Simulation summary

Q: What does HSE give for a neutral vacancy on the germanium sublattice (4-fold site) in GeS (#38) (24-atom cell, Ge-rich) (remark: doubtful: it includes the strain energy of another functional's geometry)?
A: The E_form is 1.3 eV.

Task: estimate the PET-OMat-S (machine-learned potential) result for a neutral Ni vacancy (next to 2 Ir, 2 Ni and 6 Si) in Ir3Ni5Si8 (Cm) (32-atom cell, from the pure elements).
Answer: E_form 2.2 eV